According to LAK on r²SCAN geometries, an In atom (neighbours O at 2.09, 2.10, 2.14, 2.26 and 2.35 Å; nearest metal Ga at 3.08 Å; 2.47 Å from the defect) at an O vacancy holding one H (charge 0; as H on metal; the missing O was bonded to 1 In and 2 Ga; nearest metals Ga at 1.8 Å, Ga at 1.9 Å, In at 2.5 Å, In at 3.3 Å and Ga at 3.4 Å) in amorphous In-Ga oxide (In:Ga = 1:2) (remark: not checked against measurements; a learned potential made the glass; the isotropic part lacks core polarization; this form is never the stable one in HSE06) has an isotropic part of the ¹¹⁵In hyperfine tensor of 550 MHz, a smallest-magnitude eigenvalue of the In-115 hyperfine matrix of 510 MHz, a ¹¹⁵In HFCC (intermediate-magnitude principal component) of 512 MHz and a principal hyperfine parameter A_ii of ¹¹⁵In (largest in magnitude) of 627 MHz.

At the HSE06 on r²SCAN geometries level, an In atom (neighbours O at 2.06, 2.14, 2.16, 2.20 and 2.20 Å; H at 2.17 Å; nearest metal Ga at 2.97 Å; 2.17 Å from the defect) at an O vacancy holding one H (charge 0; as H on metal; the missing O was bonded to 3 In and 1 Zn; nearest metals Zn at 1.8 Å, In at 1.9 Å, In at 2.3 Å, In at 2.3 Å and Ga at 3.5 Å) in amorphous InGaZnO4 (remark: not checked against measurements; a learned potential made the glass; it may ionize in a larger cell; this method's Ga and In couplings were 30 to 70% too small in two measured radicals; the isotropic part lacks core polarization; this form is never the stable one in HSE06) shows an isotropic part of the ¹¹⁵In hyperfine tensor of 264 MHz, a smallest-magnitude eigenvalue of the In-115 hyperfine matrix of 255 MHz, a ¹¹⁵In HFCC (intermediate-magnitude principal component) of 256 MHz and a principal hyperfine parameter A_ii of ¹¹⁵In (largest in magnitude) of 280 MHz.

According to LAK on r²SCAN geometries, an In atom (neighbours O at 2.07, 2.10, 2.12, 2.13 and 2.14 Å; nearest metal Ga at 3.30 Å; 3.12 Å from the defect) at an O vacancy with one H 2.2 Å away (charge 0; as H on metal; the missing O was bonded to 3 Ga; the metals nearest to the vacant site are Ga at 1.6 Å, Ga at 1.7 Å, Ga at 2.4 Å, Ga at 3.7 Å and Ga at 3.7 Å) in amorphous phase of In-Ga-Zn-O with 1:4:1 cation stoichiometry (remark: not checked against measurements; a learned potential made the glass; the isotropic part lacks core polarization; this form is never the stable one in HSE06) has an isotropic part of the ¹¹⁵In hyperfine tensor of -16.5 MHz, a smallest-magnitude eigenvalue of the In-115 hyperfine matrix of -13.8 MHz, a ¹¹⁵In HFCC (intermediate-magnitude principal component) of -17.4 MHz and a principal hyperfine parameter A_ii of ¹¹⁵In (largest in magnitude) of -18.2 MHz.

According to HSE06 on r²SCAN geometries, an In atom (neighbours O at 2.09, 2.11, 2.17 and 2.21 Å; H at 1.86 Å; nearest metal Ga at 3.40 Å; 1.86 Å from the defect) at an O vacancy with one H 2.6 Å away (charge 0; as H on metal; the missing O was bonded to 2 In and 1 Ga; the metals nearest to the vacant site are Ga at 1.9 Å, In at 2.3 Å, In at 2.3 Å, Ga at 3.0 Å and In at 3.4 Å) in amorphous indium gallium oxide with an atomic In:Ga ratio of 3:1 (remark: not checked against measurements; a learned potential made the glass; this method's Ga and In couplings were 30 to 70% too small in two measured radicals; the isotropic part lacks core polarization; this form is never the stable one in HSE06) has an isotropic part of the ¹¹⁵In hyperfine tensor of -120 MHz, a smallest-magnitude eigenvalue of the In-115 hyperfine matrix of -107 MHz, a ¹¹⁵In HFCC (intermediate-magnitude principal component) of -125 MHz and a principal hyperfine parameter A_ii of ¹¹⁵In (largest in magnitude) of -128 MHz.

At the HSE06 on r²SCAN geometries level, an In atom (neighbours O at 2.05, 2.21 and 2.24 Å; H at 1.85 Å; nearest metal Ga at 3.03 Å; 1.69 Å from the defect) at an O vacancy with one H 2.2 Å away (charge 0; as H on metal; the missing O was bonded to 2 In and 1 Ga; the metals nearest to the vacant site are In at 1.7 Å, Ga at 1.9 Å, In at 2.9 Å, Zn at 3.2 Å and In at 3.4 Å) in amorphous phase of In-Ga-Zn-O with 3:1:1 cation stoichiometry (remark: not checked against measurements; a learned potential made the glass; it may ionize in a larger cell; this method's Ga and In couplings were 30 to 70% too small in two measured radicals; the isotropic part lacks core polarization; this form is never the stable one in HSE06) shows an isotropic part of the ¹¹⁵In hyperfine tensor of 1295 MHz, a smallest-magnitude eigenvalue of the In-115 hyperfine matrix of 1235 MHz, a ¹¹⁵In HFCC (intermediate-magnitude principal component) of 1246 MHz and a principal hyperfine parameter A_ii of ¹¹⁵In (largest in magnitude) of 1405 MHz.

According to HSE06 on r²SCAN geometries, an In atom (neighbours O at 2.10, 2.15, 2.18, 2.18, 2.25 and 2.39 Å; nearest metal Ga at 3.07 Å; 4.1 Å from the defect) at an O vacancy with one H 6.0 Å away (charge 0; as H on metal; the missing O was bonded to 1 In and 2 Ga; the metals nearest to the vacant site are In at 2.0 Å, Zn at 2.2 Å, Ga at 2.5 Å, Ga at 3.0 Å and In at 3.1 Å) in amorphous phase of In-Ga-Zn-O with 2:3:1 cation stoichiometry (remark: not checked against measurements; a learned potential made the glass; this method's Ga and In couplings were 30 to 70% too small in two measured radicals; the isotropic part lacks core polarization; this form is never the stable one in HSE06) has an isotropic part of the ¹¹⁵In hyperfine tensor of 218 MHz, a smallest-magnitude eigenvalue of the In-115 hyperfine matrix of 212 MHz, a ¹¹⁵In HFCC (intermediate-magnitude principal component) of 213 MHz and a principal hyperfine parameter A_ii of ¹¹⁵In (largest in magnitude) of 228 MHz.